Within r²SCAN, BP (F-43m) with C on 1.56% of the B sites (6.7×10²⁰ cm⁻³) (periodic array of neutral dopants, at the undoped r2SCAN lattice, no spin-orbit coupling) (remark: the same calculation in HSE06 missed its lab check; the mass is rough, as the band is strongly mixed) is found to have an electron Drude effective mass of 0.378 mₑ and an unscreened plasma energy ħω_p of 1.56 eV.
InN:C (P63mc, [C] = 2.0×10²¹ cm⁻³, 6.25% of In sites) (neutral-dopant supercell, cell held at the pristine r2SCAN lattice, mirror-only site symmetry, spin-orbit coupling omitted) was studied in TASK on r²SCAN geometries (remark: the same calculation in HSE06 missed its lab check; the host is distorted throughout the cell; the mass is rough, as the band is strongly mixed), where its electron Drude effective mass equals 0.631 mₑ and its unscreened plasma energy ħω_p equals 2.09 eV.
MgZnO2 (Pmc21) with H on 1.56% of the O sites (6.6×10²⁰ cm⁻³) (ordered alloy, periodic array of neutral dopants, site beside 2 Mg and 2 Zn, at the undoped r2SCAN lattice, site symmetry m, no spin-orbit coupling) was studied in r²SCAN (remark: the same calculation in HSE06 missed its lab check; another form is close in energy, and other methods may prefer it), where its electron Drude effective mass equals 0.508 mₑ and its unscreened plasma energy ħω_p equals 1.34 eV.